rev-vdW-DF2 predicts that Al(CH$_{2}$CHCH$_{2}$)(C$_{2}$H$_{5}$)$_{2}$(a) → Al(CH$_{2}$CHCH$_{2}$)(C$_{2}$H$_{5}$)(a) + C$_{2}$H$_{5}$(a) at the Al-terminated NiAl(100) surface has a d(Al–C) at the transition state for the bond being cleaved of 3.55 Å, an imaginary frequency of the transition state (magnitude, rigid slab) of 124 cm⁻¹ and a zero-point energy correction to the forward activation energy of -0.05 eV.